Computed values

the Σ87 (11 -7 2)[11-2] symmetric tilt grain boundary in bcc Ta / r²SCAN (remark: may depend on the cell's size) / minimum Ta-Ta distance: 2.53 Å
Ta solute at the bcc Mo Σ3 (110) twist boundary, substituting for Mo, 4.75 solute atoms per nm² / r²SCAN (remark: the solute's site lies off the boundary plane) / minimum Ta-Ta distance: 2.73 Å / min. Ta-Mo interatomic distance, d_min: 2.76 Å / Ta solute Bader net charge: 0.47 e / segregation-induced normal expansion of the grain boundary, relative to the undecorated boundary: 0.06 Å